First-principles data

- alpha-Mg₃Sb₂, uniaxial strain ε = -1.5% along [11-20]: HSE06@PBE computed energy band gap 0.54 eV; vs observed: unstrained Mg3Sb2 (α, P-3m1): band gap 0.82 eV (298 K)
- Al₅RhMoW (space group P4/mmm, No. 123): DFT-PBEsol computed energy band gap 0.00 eV
- carobbiite (KF): PBE0@PBE computed energy band gap 9.20 eV; vs observed: band gap 10.9 eV
- BN (space group F-43m), +3% biaxial strain in the (001) plane, other dimensions held: DFT-r2SCAN computed energy band gap 4.43 eV; vs observed: unstrained BN (cubic, F-43m): band gap 6.4 eV
- Pb₃BaF₈ (space group Pm-3m, No. 221): DFT-HSE06 computed energy band gap 5.89 eV
- TiAlCN (space group R3m, No. 160), same cell size and shape as AlZrCN: revTPSS computed energy band gap 0.31 eV
- Sc₄C₃ (space group R-3m, No. 166): vdW-DF-cx computed energy band gap 0.18 eV
- antifluorite K₂Te: DFT (LDA) computed energy band gap 2.16 eV